Simulation summary

CCSD(T)//ωB97X-D3(BJ) run on gas-phase ion-pair formation e⁻ + InMe2(NMe3) → InMe(NMe3)⁺ + CH3⁻ + e⁻ (remark: not checked against measurements) finished: thermochemical onset at 0 K = 7.66 eV
DFT (r2SCAN) run on beryllium-doped 4H-SiC (P6_3mc) with [Be_Si] = 7.6×10²⁰ cm⁻³ (1.56% of that sublattice), periodic neutral impurity centers of 3m symmetry, hexagonal site with a first shell of 4 C, pristine r2SCAN lattice vectors, non-SOC calculation (remark: not checked against measurements; another form is close in energy, and other methods may prefer it; its carriers are neither clearly free nor bound; the valence band edge is ill-defined) finished: shift due to doping of the lowest-energy minority-spin level arising from the splitting of the valence band maximum (VBM) = -0.162 eV, spectral weight of the lowest minority-spin level formed by the splitting of the top of the valence band = 50 %, change in energy with doping of the next-to-lowest level split from the top of the valence band, for minority spin = 0.338 eV, spectral weight of the second-lowest-energy component of the split valence band maximum in the minority-spin channel = 49 %
r2SCAN-D4/SMD//B3LYP-D4 run on the aqueous cleavage of the Al-As bond of AlCl2(H2O)-AsH2 (a cluster model of AlAs) by H3PO4, 3 further explicit waters, etchant at 1 mol/L, a path on which the metal first binds the new group (remark: this method missed its lab check; the change with temperature is unreliable; the metal has fewer neighbors than in many solids, so may react far more easily than its film; the metal may hold too few waters; ωB97M-V's barriers on metals are below measured ones) finished: log10(k_Eyring/s⁻¹) per bond at 80 °C with 1 mol/L etchant = 5.3, log10(k_Eyring/s⁻¹) per bond at 160 °C with 1 mol/L etchant = 6.6
optB88-vdW//rev-vdW-DF2 run on reaction Co(tmeda)Cl2* → Co(CH3N(CH2)CH2CH2N(CH3)CH3)Cl2* + H* on Si-terminated CoSi2(111) precovered with 16.1 Si per nm², 1.49 nm² cell, tmeda: tetramethylethylenediamine (remark: the same calculation in rev-vdW-DF2 missed its lab check on clean surfaces' barriers; the clean surface was searched harder than the layer; only an estimate, as no saddle converged; a reactant or product has no intact minimum; it binds differently on the clean surface) finished: ΔΔE_TS (covered − clean, each vs. gas phase) = 0.86 eV
DD-r2SCAN run on rutile tin dioxide (space group P42/mnm), Sn-site Al paired with Sn-site Sb (Al_Sn–Sb_Sn), most stable configuration of each charge state (remark: its two charges lie on unlike sites or axes; not checked against measurements) finished: (1+/0) charge transition level above the VBM = 1.06 eV, rate of change with pressure of ET − EV for the (+1/0) level = -6 meV/GPa, shift per unit pressure of the (+1/0) trap depth measured from the conduction band edge, EC − ET = 60 meV/GPa
LAK + Landauer transport run on Ru solute at the Σ19(331)[1-10] STGB in fcc Cu, substitutional at Cu site, 0.9 solute atoms/nm² (remark: the same calculation in r2SCAN missed its lab check on pure metals' clean boundaries; may not be converged) finished: RA_doped − RA_clean = 0.128 fΩ m², AR = 0.392 fΩ m², mean electron reflectance = 31.1 %, specific Landauer conductance (per unit area) = 0.7946 ×10¹⁵ S/m²
r2SCAN with HSE06 band edges run on silicon carbodiimide nitride (Si2CN4) (space group Aea2), Si-site Cu (Cu_Si) (remark: less sure for a partly filled d or f shell; the host's gap may be too narrow; this method missed its lab check) finished: (2+/1+) charge transition level above the VBM = 0.75 eV, (2+/1+) charge transition level below the CBM = 5.02 eV, (1+/0) charge transition level above the VBM = 1.06 eV, donor ionization energy (1+/0) = 4.71 eV, acceptor ionization energy (0/1-) = 1.33 eV, (0/1-) charge transition level below the CBM = 4.44 eV
DFT (r2SCAN) run on amorphous In-Ga-Zn oxide (In:Ga:Zn = 1:1:2), O atom (bonded to 1 In, 1 Ga and 2 Zn; to 1 Ga and 2 Zn without the defect; 3.65 Å from the defect) at an O vacancy (charge +2; the missing O was bonded to 2 In and 2 Zn; nearest metals Zn at 1.8 Å, In at 2.3 Å, In at 2.3 Å, Zn at 2.8 Å and Ga at 3.3 Å) (remark: such values missed their lab check; a learned potential made the glass) finished: oxygen-17 quadrupolar coupling C_Q = -1.53 MHz, quadrupole asymmetry parameter η = 0.32
harmonic transition-state theory on r2SCAN+rVV10//rev-vdW-DF2 run on surface step MoCl5* + SiI3* → MoCl4* + SiClI3* at Si-terminated MoSi2(10-11) in its hexagonal phase (remark: the same calculation in rev-vdW-DF2 missed its lab check on barriers; the surface itself rearranges; an adsorbate has partly split; the path may rise further; a much lower path may exist; only an estimate, as no saddle converged) finished: log10 of the forward reaction rate per site in s⁻¹ at unit coverages and 200 °C = -8.9, log10 of the forward reaction rate per site in s⁻¹ at unit coverages and 300 °C = -5.1, log10 of the forward reaction rate per site in s⁻¹ at unit coverages and 400 °C = -2.4
CCSD(T)//ωB97X-D3(BJ) run on Rh(CH2CHCH2)(CO)2 + CH4 → RhH(CH2CHCH2)(CH3)(CO)2 (gas phase, oxidative addition) (remark: the same calculation in ωB97M-V missed its lab check on transition metals' reaction enthalpies; a species has a lower, rearranged form) finished: enthalpy of reaction at 298 K = 107.8 kJ/mol
r2SCAN+rVV10 run on H/Si(100)-(2×1) with one H at each end of every dimer, reaction Si-H* + AlCl3 → Si-Cl* + AlHCl2 (ligand's swap with surface hydrogen), computational cell spanning 1.18 nm^2 (remark: not checked against measurements) finished: binding energy of the reactant to the surface (negative if bound) = -0.75 eV, reaction energy from separated reactants to separated products = 0.61 eV, pre-desorption reaction energy E_rxn (vs. separated reactants) = -0.22 eV, energy change on desorption of the product molecule (adsorbed → gas) = 0.82 eV
HSE06 on r2SCAN geometries run on amorphous In-Ga-Zn oxide (In:Ga:Zn = 2:3:1), O atom (bonded to 2 Ga and 1 Zn at 1.80 to 2.37 Å), defect-free, quenched sample 3 (remark: such values missed their lab check; a learned potential made the glass; the sign means little, as η is near 1) finished: oxygen-17 quadrupolar coupling C_Q = -3.78 MHz
HSE06 ΔSCF on r2SCAN geometries run on amorphous Ga-Zn oxide (Ga:Zn = 5:1), Ga atom (with a share of the trapped electrons; neighbours O at 1.92, 1.93 and 1.99 Å; nearest metal Ga at 2.53 Å; 1.47 Å from the defect) at an O vacancy (charge 0; the missing O was bonded to 3 Ga; nearest metals Ga at 1.5 Å, Ga at 1.6 Å, Ga at 2.3 Å, Ga at 3.4 Å and Ga at 3.4 Å) (remark: not checked against measurements; a learned potential made the glass) finished: ΔEB(Ga 2p) with respect to the pristine-film Ga average = -0.53 eV
DFT (r2SCAN) run on silicon carbide (SiC) (space group F-43m), As substituting for Si at the C core of the Lomer edge dislocation, Burgers vector 1/2⟨110⟩, line along ⟨110⟩, glide plane (001), core structure: 5/7 ring, one defect per 12.3 Å of line (remark: the crystal between the cell's cores is strongly sheared) finished: dNN(As), bulk, q = +1 = 1.93 Å, Löwdin charge of As in the bulk, charge state +1 = 1.17 e
DFT (r2SCAN) run on amorphous 3:2:1 indium-gallium-zinc oxide, O atom (neighbours Ga at 1.86 Å (which has 4 O), Ga at 2.02 Å (5 O), In at 2.12 Å (6 O), In at 2.18 Å (6 O)), defect-free, melt-quenched sample 5 (remark: not checked against measurements; a learned potential made the glass) finished: initial-state O 1s core-level shift (CLS) from the mean O binding energy in the defect-free film = 0.30 eV
DFT (r2SCAN) run on niobium trialuminide (NbAl3) (space group I4/mmm), D022 structure, uniaxial tension along [001] at a constant hydrostatic pressure of 8 GPa, all other stress components relaxed, stress and strain measured from the hydrostatic state (remark: past the first instability in r2SCAN) finished: volumetric strain at a tensile strain of 20% = 15.7 %, volumetric strain at a tensile strain of 22.5% = 17.7 %, volumetric strain at a tensile strain of 25% = 19.8 %, volumetric strain at a tensile strain of 27.5% = 21.8 %, volumetric strain at a tensile strain of 30% = 23.8 %, volumetric strain at a tensile strain of 32.5% = 25.9 %
r2SCAN+rVV10 run on (Nb, N)-codoped ZrO2 in the antipolar Pbca structure (6.25% cation and 3.12% anion substitution, respectively), zero external stress, random alloy modelled by one Zr30Nb2O62N2 SQS finished: Nb effective coordination number = 6.2, average bond length lav of Nb = 2.060 Å, Zr effective coordination number = 6.8, average bond length lav of Zr = 2.151 Å, O effective coordination number = 3.4, average bond length lav of O = 2.145 Å
hybrid DFT (HSE06) run on germanium (Ge), N at a substitutional site paired with the vacancy (N_Ge–Va_Ge), at the measured lattice, charge -2, spin 1/2, about Cs symmetry, nucleus: Ge with 4 Ge at 2.45 to 2.49 Å, 4.33 Å from the atom with the most spin, mean of 2 alike (remark: probably depends on the cell's size; sensitive to the k-mesh; the isotropic part lacks core polarization) finished: ⁷³Ge isotropic HF parameter a = -10.5 MHz, anisotropic ⁷³Ge hyperfine coupling constant b (A∥ = a + 2b) = -2.11 MHz
DD-RSH-CAM run on rhombohedral molybdenum disulphide, Mo-site Be (Be_Mo) (remark: a lower state may be missing) finished: E_ZPL (hole capture, initial charge -2) = 0.76 eV, reorganization energy for hole capture by the q = -2 defect = 0.01 eV, emission peak energy for radiative hole capture in charge state -2 = 0.75 eV, emission linewidth at 300 K for hole capture by the -2 charge state = 0.05 eV
harmonic transition-state theory on RPBE//rev-vdW-DF2 run on bimolecular surface reaction of WF6 and Si(CH3)3 adsorbates to WF5 and SiF(CH3)3 adsorbates on the (110) face of tungsten (remark: an adsorbed state has a lower form, perhaps behind a barrier; the path may rise further; a lower path, on which other bonds change too, may exist; only an estimate, as no saddle converged; further bonds break past the saddle) finished: log10 of the forward reaction rate per site in s⁻¹ at unit coverages and 200 °C = 3.5, log10 of the forward reaction rate per site in s⁻¹ at unit coverages and 300 °C = 5.1, log10 of the forward reaction rate per site in s⁻¹ at unit coverages and 400 °C = 6.3
r2SCAN on r2SCAN+rVV10 geometries run on substrate-free Hf0.5Zr0.5O2 film with a thickness of 6 cation layers, cut parallel to the (100) plane of the polar Pca21 crystal, spontaneous polarization along c, Hf/Zr/Hf/Zr plane sequence, top and bottom surfaces each with 3 H2O added per 26 Å² (remark: the same calculation in r2SCAN+rVV10 missed its lab check; the bare film is only metastable) finished: energy of adsorption on the initially bare film, per H2O (negative when energetically favoured) = -1.119 eV
DD-PBE0 on HSE06 geometries run on baddeleyite (zirconium dioxide), Zr-site Ge paired with interstitial O (Ge_Zr–O_i), charge +1, spin 1/2, about C1 symmetry, nucleus: Zr with 8 O at 2.07 to 2.83 Å, 2.21 Å from the atom with the most spin (remark: the isotropic part lacks core polarization) finished: axial hyperfine parameter b of ⁹¹Zr (defined by A∥ = a + 2b) = -1.31 MHz
r2SCAN ΔSCF on r2SCAN+rVV10 geometries run on bare TiN(100), N atom (bonded to 2 C and Sn; N-C 1.44 Å, N-Sn 2.02 Å) of intact adsorbed Sn(NMe2)4, coverage 0.86 per nm² (remark: not checked against measurements; at best metastable, as a reacted form is lower) finished: initial-state ΔBE of N 1s (reference: N bonded to 2 C and Sn in Sn(NMe2)4 vapor, work function of the adsorbate-free surface added) = 0.34 eV
r2SCAN+rVV10 run on CoSi2(001)/Pca2_1-HfO2(001)/CoSi2(001) junction in short circuit with Co termination of both electrodes, 8-cation-layer film, CaF2-type CoSi2 electrodes strained to the film's lattice, monodomain, sharp interfaces, polarization referenced to the cubic fluorite phase (remark: not checked against measurements; the electrode is strained by up to 5.6%) finished: out-of-plane electric field in the film (negative when opposite to the polarization) = 9.5 MV/cm